- (110)-oriented Gd2Mg3Ni2 surface in Cmmm, No. 65, 11.4 Å thick film: HISS calculated E_gap 0.00 eV
- Mn3Sn2 in R-3m, (10-11) surface, 4.5 Å film: PBEsol+SOC (remark: not the ground state; doubtful) calculated E_gap 0.00 eV